First-principles data

Lu3Ni8Al (space group P63/mmc) was studied in DFT-r2SCAN, where its theoretical band gap equals 0.00 eV.